Computed values

Compound  Space group  System  Functional  Remark  Result
a-InZnO (In:Zn = 2:1)  -  In atom (bonded to 6 O; to 5 O without the defect; 3.70 Å from the defect) at an O vacancy holding one H (charge +1; as H on metal; the missing O was bonded to 4 In and 1 Zn; nearest metals Zn at 2.1 Å, In at 2.3 Å, In at 2.3 Å, In at 2.5 Å and In at 2.7 Å)  DFT (r2SCAN)  not checked against measurements; a learned potential made the glass; without the cell's charged background, about 0.2 eV higher per unit of positive charge; with the core hole its sign may differ  In 1s binding energy shift without final-state effects, relative to the In average in the defect-free film 0.04 eV; initial-state In 1s core-level shift (CLS) from the same atom's binding energy in the pristine structure -0.05 eV
ferroelectric orthorhombic hafnium(IV) oxide  -  substitutional N on the O site, O site type: 4 × Hf at mean 2.18 Å, spin polarization 0 μB at q = +5 and 1 μB at q = +4, metastable minimum used for q = +5  DD-r2SCAN + one-dimensional multiphonon theory with HSE06 coupling  it has rearranged away from the named sites; a lower electronic state was found; one charge is never the lowest (negative U); an unsure charge correction; a lower structure may be missing; the repulsion is overstated; such values missed their lab check badly, and real capture can be far faster  σp (direct multiphonon, 300 K, q = +4) 2.4e-23 cm²
freestanding (110)-oriented rutile TiO₂ (P42/mnm) film 6 cation layers thick  -  2×1 supercell, non-passivated, 1 La_Ti and 1 F_O in each 38 Å² cell, dopants placed in the outermost cation layer  LDA on r2SCAN+rVV10 geometries  not checked against measurements  solution energy (taking up hexagonal La2O3 and HF and giving off rutile TiO2 and H2O) -0.678 eV per La; Δ(E_vac,near − E_vac,far) on doping (faces near to and far from the dopants) -2.56 eV
TS2 (aqueous Si–O cleavage by HF₂⁻, Si(OH)₂F-OSi(OH)₃ cluster model of SiO₂)  -  1 further explicit water, etchant at 1 mol/L, associative path; at this point: Si-O breaks and H transfer  B3LYP-D4/C-PCM  -  Si(central)–O(leaving) bond length 1.987 Å; magnitude of the imaginary vibrational frequency 139 1/cm
3C-carborundum  #216  interstitial C, 3C polytype, charge +2, D2d symmetry, local vibrational mode: the 2nd highest of 2, an asymmetric Si-C-Si stretch, degenerate, in a phonon gap  DFT (r2SCAN)  its lab check passed, but had no case like this  harmonic vibrational wavenumber 711 1/cm; harmonic LVM frequency (defect carbon as ¹³C instead of ¹²C) 700 1/cm
W (wolfram)  #229  tin as a solute on the (110) face, unreconstructed vicinal (5 4 -1) surface, steps along [1-11], terrace width 11.6 Å, one Sn per 8.2 Å of step length, relative to Sn substituting for a surface-layer W atom at the terrace center  DFT (PBEsol)  not checked against measurements  substitutional site energy at a step-edge W position -0.42 eV; site energy as a step-attached adatom (extra W atom referenced to the bulk) -0.43 eV; energy of the terrace adatom site, with the extra W atom at its bulk chemical potential 0.34 eV
wurtzite GaN  P63mc  B on Ga's site next to Sn on Ga's site, charge +1, C1 symmetry, local vibrational mode: the 6th highest of 7, in a phonon gap  DFT (r2SCAN)  its lab check passed, but had no case like this  harmonic vibrational wavenumber 450 1/cm; mode wavenumber in the harmonic approximation (defect B as B-10 rather than B-11) 454 1/cm
InGaZnO₄ with an amorphous structure  -  O atom (neighbours Ga at 1.96 Å (which has 3 O), Ga at 2.04 Å (5 O), In at 2.16 Å (5 O), Zn at 2.32 Å (5 O), Zn at 2.47 Å (4 O); 2.73 Å from the defect) at an O vacancy holding one H (charge 0; as H on metal; the missing O was bonded to 3 In and 1 Zn; nearest metals Zn at 1.8 Å, In at 2.2 Å, In at 2.4 Å, In at 2.6 Å and Zn at 3.0 Å)  DFT (r2SCAN)  a learned potential made the glass; it may ionize in a larger cell; this form is never the stable one in HSE06  s-orbital spin population in the atom's PAW sphere 0.009 electrons; α minus β p-electron population in the atom's PAW sphere 0.047 electrons
amorphous In-Ga-Zn oxide (In:Ga:Zn = 2:1:2)  -  O atom (bonded to 2 In and 2 Zn; 3.15 Å from the defect) at an O vacancy with one H 2.3 Å away (charge -1; as H on metal; the missing O was bonded to 2 In and 1 Zn; the metals nearest to the vacant site are In at 1.6 Å, In at 1.8 Å, Zn at 2.3 Å, Zn at 2.8 Å and Zn at 3.3 Å)  LAK on r2SCAN geometries  such values missed their lab check; a learned potential made the glass; metals trap two of the electrons, and in HSE06 such forms are almost never as stable as charge +1  C_Q(¹⁷O) 3.98 MHz
ZnF₂ (110) surface  -  reaction Zn(acnac)2* → Zn vacancy + Zn(acnac)2(g) (acnac = 4-iminopent-2-en-2-olate) at a top Zn atom (originally bonded to 5 F), in-plane supercell area: 1.65 nm2  HSE06-D3(BJ)//r2SCAN+rVV10  not checked against measurements; a state may be metastable  E_des(etch product) 2.56 eV
monoclinic (P21/c) ZrO2 with Sc on 6.25% of the cation sites and Cl on 3.12% of the anion sites  -  stress-free, one quasi-random Zr30Sc2O62Cl2 cell  r2SCAN+rVV10  not checked against measurements  calculated band gap Eg (counting any defect levels) 4.2 eV
wurtzite aluminium nitride  -  complex of substitutional Sc on the Al site and substitutional Hf on the Al site, charge -1, spin 1, about Cs symmetry, nucleus: Al with 4 N at 1.87 to 1.92 Å, 4.63 Å from the atom with the most spin  PBEsol on HSE06 geometries  the isotropic part lacks core polarization  a_iso(²⁷Al) 6.67 MHz; ²⁷Al anisotropic hyperfine constant b (A∥ = a + 2b) 0.25 MHz
WCl₅ adsorbed on a freestanding MoS₂ monolayer with one S vacancy per 16 top-layer S sites  -  0.72 intact molecules per nm²  r2SCAN+rVV10  at best metastable, as a reacted form is lower in r2SCAN+rVV10  net Bader charge of the adsorbate -0.07 e; adsorption-induced vacuum level shift 0.27 eV; magnitude of the net Hirshfeld spin moment on the adsorbate 0.98 μ_B
cubic aluminium arsenide  -  substitutional Mo on the Al site  hybrid DFT (HSE06)  less sure for a partly filled d or f shell  (+1/0) defect level above the top of the valence band 1.13 eV; (+1/0) defect level below the bottom of the conduction band 0.95 eV
gaseous TiF4(CO)  -  name: carbonyltetrafluorotitanium  CCSD(T)//ωB97X-D3(BJ)  not checked against measurements; DFT may falsely share the charge between the ion's pieces  IE_ad (cation made up of loosely associated fragments) 12.45 eV
sinoite (disilicon dinitride oxide)  -  substitutional P on the Si site, charge -1, C1 symmetry, atom: the defect's P, with 1 O and 2 N as neighbours  DFT (r2SCAN)  -  on-site force constant along the stiffest axis (all other atoms fixed) 40.3 eV/Å²; self-force constant along the middle principal axis with the rest of the lattice frozen 20.8 eV/Å²; self-force constant along the softest principal axis with the rest of the lattice frozen 19.4 eV/Å²